Simulation summary

compound, symmetry, case, functional, remark, computed gap between the highest occupied and lowest unoccupied levels [eV]
2H-SiC, P63mc, "Sb substituting for Si, under -0.75% of biaxial strain in the (0001) plane, 25% Sb", GGA-PBEsol, -, 0.000
In₂GaN₃, "P6₃mc, #186", "N-site C (next to 1 Ga and 3 In), 16.7% C-doped", HSE03, -, 0.000
ordered InSe₀.₇₅S₀.₂₅, "P3m1, #156", "S-site Cl, 1 in every 4 substituted", LDA, "doubtful: the moment doesn't fit the electron count, so bands are partly filled on this k-mesh", 0.000
Ga₂AlAs₂Sb, "P3m1, #156", -, TPSS, -, 0.000